Q: What does HSE06 give for Li2PaTi2S6 (space group C2/m)?
A: The calculated band gap is 0.42 eV.

Task: estimate the r2SCAN+rVV10 result for CsTlSnCl6 (space group P312).
Answer: calculated band gap 3.02 eV

Task: estimate the r2SCAN result for KY(TeO3)2 (space group Pnma).
Answer: calculated band gap 3.45 eV

Task: estimate the r2SCAN result for Zr2Ti3S2 (space group C2/m).
Answer: calculated band gap 0.00 eV

Task: estimate the HSE06 result for ErAgTe2 (space group P-42_1m) (remark: 4f levels left out).
Answer: calculated band gap 1.41 eV

Q: What does r2SCAN give for Hf2WMn3 (space group R-3m)?
A: The calculated band gap is 0.00 eV.

Q: What does GW (G₀W₀@r2SCAN) give for Li2SO4·H2O (space group P21)?
A: The calculated band gap is 9.80 eV.

Task: estimate the r2SCAN result for ZnSnTeO6 (space group P-31c).
Answer: calculated band gap 1.36 eV

Q: What does HSE06 give for PbMgCdO4 (space group Imma)?
A: The calculated band gap is 2.03 eV.

Q: What does HSE06 give for MnIn2O5 (space group Pnma)?
A: The calculated band gap is 2.63 eV.

Task: estimate the r2SCAN result for NdZn5 (space group P6/mmm) (remark: 4f levels left out).
Answer: calculated band gap 0.00 eV

Q: What does HSE06 give for Zr6AsCl15 (space group Im-3m)?
A: The calculated band gap is 1.86 eV.